Simulation summary

Compound	Space group	Theory	Average distance between Cu and its 13 nearest neighbours [Å]
V6Cu3Ag	Amm2	r2SCAN meta-GGA	2.731